Task: estimate the HSE06 on r²SCAN geometries result for an O atom (bonded to 1 In and 2 Ga; 2.97 Å from the defect) at an O vacancy (charge +2; the missing O was bonded to 1 In, 1 Ga and 1 Zn; nearest metals Ga at 2.1 Å, Zn at 2.1 Å, In at 2.5 Å, Ga at 3.0 Å and Zn at 3.4 Å) in am-InGaZnO4 (remark: such values missed their lab check; a learned potential made the glass).
Answer: ¹⁷O C_Q 5.65 MHz